bare W(110) surface, reaction Mo(NtBu)2(NMe2)2 → Mo(NtBu)(NMe2)2* + NtBu* (Mo(NtBu)2(NMe2)2 = bis(tert-butylimido)bis(dimethylamido)molybdenum) at a full inhibitor layer of bis(dimethylamino)dimethylsilane (bound by SiMe2(NMe2)2 → SiC4H12N* + C2H6N*; 1.3 per nm²), 1.48 nm² supercell, gas pressure 10 Pa
functional: transition-state theory on r2SCAN+rVV10
remark: not checked against measurements; from a constrained structure, not a true saddle; the inhibitors move aside, over an unknown barrier; with estimated vibrations
log10 of the prefactor of the reaction from the adsorbed state in s⁻¹ at 250 °C: 9.2
log10(k/s⁻¹) from the adsorbed state at 250 °C: -34.7